[r²SCAN+rVV10//rev-vdW-DF2] the reaction OH* → H* + O* on Si-terminated PtSi(011) (axes b < a < c) (remark: not checked against measurements; the surface itself rearranges): reaction energy (each species adsorbed separately) = 0.37 eV
[r2SCAN] wurtzite Ga0.75Sc0.25N with In on 12.5% of the cation sites, stress-free, one quasi-random Ga30Sc12In6N48 cell, single domain (remark: the same calculation in r2SCAN+rVV10 missed its lab check): piezoelectric constant d33 = 9.1 pm/V, piezoelectric constant d31 = -3.7 pm/V, piezoelectric constant d15 = -3.5 pm/V, piezoelectric constant d33,f of a clamped film (along c) = 5.70 pm/V
[r2SCAN] a-InGaZnO₄, Zn atom (bonded to 5 O; 2.84 Å from the defect) at interstitial H (charge -1; as H on metal; nearest metals Zn at 1.6 Å, In at 2.1 Å, Zn at 2.8 Å, In at 3.0 Å and Ga at 3.3 Å) (remark: such values missed their lab check; a learned potential made the glass; usually not the lowest form at this charge): quadrupole coupling C_Q of ⁶⁷Zn = 20.9 MHz, field-gradient asymmetry η = 0.44
[r²SCAN-D4/SMD//B3LYP-D4 with 12 explicit outer waters] displacement of 2 H₂O from aqueous [Ga(H₂O)₆]³⁺ by one C₃H₁₀N₂ to form [Ga(C₃H₁₀N₂)(H₂O)₄]³⁺, ligand, in any protonation state: 1,3-diaminopropane (remark: the same calculation in ωB97M-V/SMD missed its lab check; the method's mean absolute error on like measurements is 1.9 log units): log10 of the binding constant at 25 °C = 9.4
[ωB97M-V//ωB97X-D3(BJ)] the gas-phase dissociation GeMe(NH2)⁺ → GeMe + NH2⁺ (remark: not checked against measurements): dissociation energy at 0 K = 6.71 eV
[HSE06+D3(BJ)] Se vacancy with added H near the interface of amorphous HfO2 on monolayer WSe2, within 1L WSe₂, 1.6 Å away from interface no. 1 (remark: one site in one model; the passivant doesn't stay bonded at the defect; its depth differs with its charge): net spin moment (charge state +1) = 0.00 μB, length of the H atom's shortest bond, to O (charge state +1) = 0.970 Å, intrinsic atomic orbital (IAO) charge of the H atom (charge state +1) = 0.34 e
[r²SCAN+rVV10] non-crystalline SiBCN with 8 atom % H (represented by Si₂₈B₂₄N₅₄C₈H₁₀), one Ar atom, lowest-energy interstitial site of one cell, centre 3.04 Å from the nearest pristine host atom, shortest contact with the host Ar···H 3.03 Å, static configuration (remark: the glass is a bond-switching model): Bader charge of Ar = -0.02 e, largest displacement of an atom of the glass = 0.01 Å, strain energy of the glass = 0.00 eV
[r2SCAN] LiTi₃S₆ (P-3m1) (remark: without dispersion, so weakly bound layers or chains may lie too far apart): lattice constant a = 3.430 Å, lattice constant c = 18.066 Å